First-principles data

BiSb₃Se₃Te₃ [Cm, monoclinic], sheet, 1 layer
functional: PBEsol+D3(BJ)
remark: doubtful: it includes the strain energy of another functional's geometry
formation energy: -0.05 eV per atom

BiIn [P4/nmm, tetragonal]
functional: LDA
remark: doubtful: it includes the strain energy of another functional's geometry
formation energy: 0.03 eV per atom

In₃Se₂S [Cm, monoclinic]
functional: PBE+D3(BJ)
formation energy: -0.51 eV per atom

Na4ZrSnSe6 [P1]
functional: PBE
remark: doubtful: it includes the strain energy of another functional's geometry
formation energy: -0.99 eV per atom

MoWTaP₃ [Cm, monoclinic]
functional: r2SCAN
remark: doubtful: it includes the strain energy of another functional's geometry
formation energy: -0.69 eV per atom

Ta2NbP3 [P-62m]
functional: PET-OMat-S (machine-learned potential)
formation energy: -0.94 eV per atom

HfNb5N6 [P-6m2]
functional: PBEsol
formation energy: -1.45 eV per atom

BeCoNiGe [F-43m]
functional: MACE-MPA-0 (machine-learned potential)
formation energy: -0.29 eV per atom

VTiO₄ [Cmmm, orthorhombic]
functional: PBE
formation energy: -2.67 eV per atom

Ni4GeSi3 [Pm]
functional: LDA
remark: doubtful: it includes the strain energy of another functional's geometry
formation energy: -0.54 eV per atom

SnGeSb₄Te₈ [Cm, monoclinic]
functional: r2SCAN+rVV10
remark: doubtful: it includes the strain energy of another functional's geometry
formation energy: -0.11 eV per atom

anatase HfO₂
functional: PW91
remark: doubtful: it includes the strain energy of another functional's geometry
formation energy: -3.67 eV per atom
observed: HfO2 (phase not stated): formation enthalpy = -273.6 kcal/mol, or -3.955 eV/atom (298.15 K, combustion calorimetry)

spinel Al₂MgSe₄
functional: r2SCAN
remark: doubtful: it includes the strain energy of another functional's geometry
formation energy: -1.12 eV per atom

Bi4PO4Cl [C2/m]
functional: vdW-DF-C09
remark: doubtful: it includes the strain energy of another functional's geometry
formation energy: -1.05 eV per atom

Mo4S3Te2Se3 [Pm]
functional: PET-OMat-S (machine-learned potential)
remark: doubtful: it includes the strain energy of another functional's geometry
formation energy: -0.64 eV per atom

YLaO₂I₂ [Imma, orthorhombic]
functional: PBE+D3(BJ)
formation energy: -2.96 eV per atom